Dy2Ti2O5Se2 [I4/mmm]
functional: DFT (r2SCAN)
electron DOS effective mass: 2.1 m0
300 K effective density of conduction-band states NC: 7.5e+19 per cm³
gap to the next-higher conduction band: 0.02 eV
valence-band hole effective mass: 0.70 m0
density of states effective mass of holes: 2.3 m0
NV (300 K): 8.5e+19 per cm³

CaV₂O₄ [Fddd]
functional: r2SCAN+U
electron DOS effective mass: 4.3 m0
300 K effective density of conduction-band states NC: 2.2e+20 per cm³
CB1–CB2 separation within the CBM spin channel: 0.13 eV
valence-band hole effective mass: 9.4 m0
density of states effective mass of holes: 7.8 m0
NV (300 K): 5.5e+20 per cm³

PbSe [P6₃/mmc]
functional: r2SCAN+rVV10
electron DOS effective mass: 2.5 m0
300 K effective density of conduction-band states NC: 1e+20 per cm³
gap to the next-higher conduction band: 0.00 eV
valence-band hole effective mass: 0.27 m0
density of states effective mass of holes: 0.74 m0
NV (300 K): 1.6e+19 per cm³
experimental value: PbSe (Fm-3m): hole mass 0.34 m_e (weighted average)

KTl₂CdCl₅ [Immm]
functional: r2SCAN+rVV10
electron DOS effective mass: 0.39 m0
300 K effective density of conduction-band states NC: 6.1e+18 per cm³
gap to the next-higher conduction band: 0.69 eV
valence-band hole effective mass: 0.83 m0
density of states effective mass of holes: 2.2 m0
NV (300 K): 7.9e+19 per cm³

Rb₂Er₂PaS₆ [C2/m]
functional: r2SCAN+rVV10
electron DOS effective mass: 1.8 m0
300 K effective density of conduction-band states NC: 5.9e+19 per cm³
CB1–CB2 separation within the CBM spin channel: 0.05 eV
energy separation to the opposite-spin conduction band minimum: 0.11 eV
density of states effective mass of holes: 11 m0
NV (300 K): 9.7e+20 per cm³

K₃TaPo₃Se [R3m]
functional: r2SCAN+rVV10
electron DOS effective mass: 2.1 m0
300 K effective density of conduction-band states NC: 7.4e+19 per cm³
gap to the next-higher conduction band: 0.00 eV
valence-band hole effective mass: 0.58 m0
density of states effective mass of holes: 0.64 m0
NV (300 K): 1.3e+19 per cm³

RbZnMnCl₅ [C2/c]
functional: r2SCAN+U+rVV10
electron DOS effective mass: 0.51 m0
300 K effective density of conduction-band states NC: 9.2e+18 per cm³
CB1–CB2 separation within the CBM spin channel: 0.38 eV
valence-band hole effective mass: 6.4 m0
density of states effective mass of holes: 7.3 m0
NV (300 K): 4.9e+20 per cm³

RbNa₂AlF₆ [P2₁/c]
functional: DFT (r2SCAN)
electron DOS effective mass: 0.55 m0
300 K effective density of conduction-band states NC: 1e+19 per cm³
gap to the next-higher conduction band: 1.91 eV
valence-band hole effective mass: 17 m0
density of states effective mass of holes: 17 m0
NV (300 K): 1.7e+21 per cm³

C₅H₆CoO₄ [P2/c]
functional: r2SCAN+rVV10
electron DOS effective mass: 22 m0
300 K effective density of conduction-band states NC: 2.5e+21 per cm³
CB1–CB2 separation within the CBM spin channel: 0.00 eV
density of states effective mass of holes: 31 m0
NV (300 K): 4.3e+21 per cm³
spacing between the uppermost valence band and the next one of like spin: 0.00 eV

Pu₂O(PO₄)₂ [Cmce]
functional: DFT (r2SCAN)
electron DOS effective mass: 19 m0
300 K effective density of conduction-band states NC: 2.1e+21 per cm³
CB1–CB2 separation within the CBM spin channel: 0.00 eV
energy separation to the opposite-spin conduction band minimum: 1.17 eV
valence-band hole effective mass: 17 m0
density of states effective mass of holes: 7.7 m0

K₃NdAs₂S₈ [C2/c]
functional: r2SCAN+rVV10
electron DOS effective mass: 0.89 m0
300 K effective density of conduction-band states NC: 2.1e+19 per cm³
gap to the next-higher conduction band: 0.37 eV
valence-band hole effective mass: 1.4 m0
density of states effective mass of holes: 1.5 m0
NV (300 K): 4.7e+19 per cm³

Pr₃ReO₇ [Cmcm]
functional: DFT (r2SCAN)
electron DOS effective mass: 5.6 m0
300 K effective density of conduction-band states NC: 3.3e+20 per cm³
CB1–CB2 separation within the CBM spin channel: 0.64 eV
valence-band hole effective mass: 3.7 m0
density of states effective mass of holes: 5.0 m0
NV (300 K): 2.8e+20 per cm³

Cs2KYBr6 [P21/c]
functional: r2SCAN+rVV10
electron DOS effective mass: 3.7 m0
300 K effective density of conduction-band states NC: 1.8e+20 per cm³
gap to the next-higher conduction band: 0.00 eV
valence-band hole effective mass: 11 m0
density of states effective mass of holes: 14 m0
NV (300 K): 1.3e+21 per cm³

C₃₆H₃₈ [P1̄]
functional: r2SCAN+rVV10
electron DOS effective mass: 8.7 m0
300 K effective density of conduction-band states NC: 6.4e+20 per cm³
gap to the next-higher conduction band: 0.73 eV
valence-band hole effective mass: 7.9 m0
density of states effective mass of holes: 8.3 m0
NV (300 K): 6e+20 per cm³

SrCa2PbS4 [Imma]
functional: r2SCAN+rVV10
electron DOS effective mass: 0.63 m0
300 K effective density of conduction-band states NC: 1.3e+19 per cm³
gap to the next-higher conduction band: 0.01 eV
valence-band hole effective mass: 0.90 m0
density of states effective mass of holes: 2.2 m0
NV (300 K): 8.1e+19 per cm³

CaAlF₅ [P2₁2₁2₁]
functional: DFT (r2SCAN)
electron DOS effective mass: 0.55 m0
300 K effective density of conduction-band states NC: 1e+19 per cm³
gap to the next-higher conduction band: 0.71 eV
valence-band hole effective mass: 10 m0
density of states effective mass of holes: 20 m0
NV (300 K): 2.2e+21 per cm³